Simulation summary

| crystal | symmetry | system | theory | remark | result | experimental value |
|---|---|---|---|---|---|---|
| K2ScSbTe4 | P2/m, no. 10 | neutral Sb on the Sc site, 32-atom cell | DFT-HSE06 | - | theoretical maximum gap around the Fermi energy 1.693 eV; theoretical energy separation between the highest filled and lowest empty states 1.693 eV | - |
| ZrNi4Ga | F-43m, no. 216 | neutral missing Zr atom, 24-atom cell, from the pure elements | optB86b-vdW | doubtful: it includes the strain energy of another functional's geometry | ΔE_f 3.00 eV | - |
| BaRuCoO5 | C2/c, no. 15 | - | DFT-r2SCAN | doubtful | highest spin moment of any atom 2.663 Bohr magnetons | - |
| Y2MnGa3 | P63/mmc, no. 194 | - | DFT-r2SCAN | - | formation enthalpy -0.60 eV per atom | - |
| Ge7S2Se4Te | Cm, no. 8 | neutral missing Se atom (site 2 of 4), 42-atom cell | rev-vdW-DF2 | - | theoretical energy separation between the highest filled and lowest empty states 0.000 eV | - |
| Ta3Ru | Fm-3m | Ag substituting for Ru, 1 in 8 | r2SCAN+rVV10 | - | N(E) within ~0.4 eV of E_F 0.629 states/eV per atom | - |
| K2InBiCl6 | R3, no. 146 | neutral missing K atom (site 2 of 2), 30-atom cell | DFT-HSE06 | doubtful | theoretical maximum gap around the Fermi energy 1.161 eV; net magnetic moment of the simulation cell (spin only) 0.500 Bohr magnetons; highest spin moment of any atom 0.208 Bohr magnetons | - |
| Ti5Ge3 | P63/mcm, no. 193 | Cu dopant on a Ti site (15-fold site), 1 in 20 | vdW-DF3-opt1 | doubtful: it includes the strain energy of another functional's geometry | substitution energy E_sub 1.80 eV | - |
| BaCa3Ge2 | Pmc21 | (110) surface, 13.0 Å film | DFT-PBEsol | - | ionization energy 2.47 eV | - |
| Ge2SeTe | Pmc21 | sheet, 1 layer | rev-vdW-DF2 | - | theoretical lowest direct band-gap energy E_dir 0.917 eV | - |
| sodium peroxide(11-20) surface | P63/mmc, no. 194 | 3.7 Å film | HISS | - | ionization energy 3.92 eV | - |
| ordered SrMg0.5Zn0.5 | - | film with its surfaces parallel to the (110) planes, about 8 Å thick, with In for the outermost Mg | DFT (LDA) | - | vacuum work function 2.27 eV | - |
| tantalum(V) oxide | Cmmm, no. 65 | neutral C at an interstitial site, 28-atom cell, from the pure elements | PET-OMAD-S (machine-learned potential) | - | ΔE_f 3.85 eV | - |
| ThP2S6 | P42/m, no. 84 | neutral missing P atom, 36-atom cell | DFT-PBEsol | - | net magnetic moment of the simulation cell (spin only) 1 Bohr magnetons; highest spin moment of any atom 0.225 Bohr magnetons | - |
| FeCoNi4 | Pmm2, no. 25 | - | DFT-r2SCAN | - | cell volume per atom 10.8 Å3/atom | - |
| CsRbCd2P2 | C2/m, no. 12 | - | DFT-HSE06 | - | lattice constant a 7.675 Å; unit-cell edge length b 4.432 Å; lattice parameter c 11.19 Å; calculated density 4.408 g/cm³; average nearest-neighbor distance 2.968 Å; Rb–neighbour distance averaged over the 12 closest atoms 3.715 Å | - |
| V3MoGe8 | Immm, no. 71 | - | DFT-PBEsol | - | N(E) within ~0.4 eV of E_F 0.427 states/eV per atom; formation energy referenced to the I4/mmm phases of MoGe2 and VGe2 -2.752 meV/atom | - |
| EuGa4 | I4/mmm, no. 139 | neutral Ga on the Eu site, 25-atom cell, Ga-rich | MACE-MPA-0 (machine-learned potential) | - | ΔE_f 0.30 eV | - |
| Zn2Hg2S3Se | Pm, no. 6 | - | optB86b-vdW | doubtful: it includes the strain energy of another functional's geometry | formation enthalpy -0.49 eV per atom | - |
| TaFeGe | P63mc, no. 186 | - | PET-OMat-S (machine-learned potential) | - | single-crystal elastic constant C44 67.57 GPa; Poisson's ratio ν_H in the Hill approximation 0.316; longitudinal sound speed in the polycrystalline material 4.680 km s⁻¹; isotropic aggregate V_S 2.430 km s⁻¹; θ_D^el 330.1 K | - |
| Nb4N5 | I4/m | O substituting for N (5-fold site), 1 in 20 | DFT-r2SCAN | - | substitution energy E_sub -1.94 eV | - |
| V2Ru3In | P4/mmm, no. 123 | neutral vanadium on the In site, 24-atom cell | DFT-r2SCAN | - | N(E) within ~0.4 eV of E_F 0.902 states/eV per atom; degree of spin polarisation around E_F 28.77 %; net magnetic moment of the simulation cell (spin only) 4.596 Bohr magnetons; highest spin moment of any atom 1.700 Bohr magnetons | - |
| Sc4TiN4 | I4/m | - | OFR2 | - | N(E) within ~0.2 eV of E_F 0.411 states/eV per atom | - |
| Hf3Zr3Ti2N8 | Cm, no. 8 | neutral missing Ti atom (site 2 of 2), 48-atom cell | DFT-r2SCAN | - | mean outward displacement of first-shell atoms from the defect site 0.127 Å; largest host-atom relaxation distance 0.137 Å | - |
| Cu3NbSeTe3 | R3m, no. 160 | - | EV93 | - | theoretical maximum gap around the Fermi energy 1.043 eV; theoretical energy separation between the highest filled and lowest empty states 1.043 eV | - |
| Ta2CrC3 | P-3m1, no. 164 | Nb dopant on a Cr site, 1 in 8 | SevenNet-0 (machine-learned potential) | - | substitution energy E_sub -0.99 eV | - |
| WRh3Al2 | - | film with its surfaces parallel to the (101) planes, about 11 Å thick ({301} on the underlying tetragonal axes), with Ga for the outermost Al | DFT-HSE06 | - | theoretical electronic band gap 0.00 eV | - |
| MnFe3Ni(11-20) surface | R3m, no. 160 | 4.8 Å film | DFT-HSE06 | doubtful: it includes the strain energy of another functional's geometry | surface energy γ 0.88 J/m2 | - |
| Pd4Bi3 | I4/mmm, no. 139 | neutral missing Pd atom (14-fold site), 35-atom cell | DFT-PBEsol | - | N(E) within ~0.4 eV of E_F 0.383 states/eV per atom | - |
| zirconium(IV) sulfide | R-3m, no. 166 | 2D sheet, 2 layers | HISS | - | electron affinity χ 5.22 eV | - |
| Cu3Au-type Pt3Sn | - | - | DFT-r2SCAN | - | lattice constant a 4.025 Å; calculated density 17.92 g/cm³; average nearest-neighbor distance 2.846 Å; shortest interatomic distance 2.846 Å | a = 3.99 Å (cP4) |
| NiTeO2 | R-3m | N substituting for O, 1 in 16 | DFT-HSE06 | doubtful | net magnetic moment of the simulation cell (spin only) 2.664 Bohr magnetons | - |